According to PBEsol+SOC, YMn2Si2 [I4/mmm, No. 139] has an electronic DOS in a window of about ±0.2 eV centered on the Fermi energy of 0.538 states/eV per atom, a largest local magnetic moment (spin contribution) of 1.784 Bohr magnetons and a highest atom-resolved orbital moment m_L in absolute value of 0.028 Bohr magnetons. Experimentally, it has an ordered moment of 2.4 μB (for Mn).
According to DFT-PBEsol, PtZn3(1 0 0) surface [I4/mmm, No. 139] (3.8 Å thick) (remark: doubtful) has an electronic DOS in a window of about ±0.2 eV centered on the Fermi energy of 0.424 states/eV per atom.